Simulation summary

tetragonal (P42/nmc) Hf0.5Zr0.5O2 with La on 6.25% of the cation sites, Sc on 6.25% of the cation sites and compensating vacancies on 3.12% of the O sites, stress-free, one quasi-random Hf14Zr14La2Sc2O62 cell by r2SCAN+rVV10 (remark: the tetragonal cell is distorted, and is tetragonal only on average) -> mean Z* of La 4.22 e, mean Z* of Hf 5.20 e, mean Z* of Zr 5.38 e, mean Z* of Sc 3.96 e, mean Z* of O -2.65 e
amorphous In-Zn mixed oxide with a molar In-to-Zn ratio of 2:1, Zn atom (bonded to 4 O; 3.42 Å from the defect) at an O vacancy holding one H (charge +1; as H on metal; the missing O was bonded to 2 In and 2 Zn; nearest metals In at 2.1 Å, Zn at 2.2 Å, Zn at 2.6 Å, In at 2.6 Å and Zn at 3.3 Å) by r2SCAN (remark: such values missed their lab check; a learned potential made the glass) -> C_Q(⁶⁷Zn) 31.7 MHz, asymmetry parameter η of the electric field gradient tensor 0.63
Si(001)-(2×1), bare except at the reaction site, reaction Cl* + H* → HCl(g) (recombinative desorption) at facing atoms of two dimer rows (Si-Cl and Ge-H), slab model with a 2.36 nm² lateral cell by transition-state theory on r2SCAN+rVV10 (remark: this method missed its lab check on barriers; a state with two lone dangling bonds may have a lower, spin-polarized form; the products lie above the transition state) -> log₁₀ of the first-order rate constant for barrier crossing at 400 °C, in s⁻¹ -0.9, log₁₀ of the first-order rate constant for barrier crossing at 600 °C, in s⁻¹ 2.4, log₁₀ of the first-order rate constant for barrier crossing at 800 °C, in s⁻¹ 4.5, log₁₀ of the first-order rate constant for barrier crossing at 1000 °C, in s⁻¹ 5.9
appearance of H⁺ from gaseous ZrHCl under electron impact (co-products: ZrCl + 2 e⁻) by ωB97M-V//ωB97X-D3(BJ) (remark: not checked against measurements; a ground state's spin is unsure) -> thermodynamic threshold (T = 0 K) 16.58 eV
clean NiAl(110), surface Al atom (bonded to 6 Ni and 3 Al, and to O of the adsorbate; 0.2 Å above the adsorbate-free surface's top heavy atom) beside intact adsorbed Ti(OMe)4, surface concentration Γ = 1.08 nm⁻² by r2SCAN+rVV10 -> shortest Al–Ni bond 2.50 Å, length of the longest aluminum–nickel bond 2.65 Å, shortest Al–Al bond 2.85 Å, maximum bond distance r_max(Al–Al) 3.02 Å, Al–O bond length to the adsorbate 1.84 Å
gas-phase dissociative ionization e⁻ + HfCpF3 → HfCpF2 + F⁺ + 2 e⁻ by r2SCAN-D4//ωB97X-D3(BJ) (remark: not checked against measurements) -> thermodynamic threshold (T = 0 K) 24.25 eV
H-terminated Ge(100)-(2×1), one H per surface dimer atom, reaction PCl3 → PCl2* + Cl*, 1.28 nm² of surface per supercell by r2SCAN+rVV10 (remark: other bonds change too) -> length of the new P-Ge bond in the product 2.36 Å, length of the new Cl-Ge bond in the product 2.21 Å
the gas-phase dissociative electron attachment e⁻ + WO2Cl → WOCl⁻ + O by ωB97M-V//ωB97X-D3(BJ) (remark: not checked against measurements; a ground state's spin is unsure) -> thermodynamic threshold (T = 0 K) 5.02 eV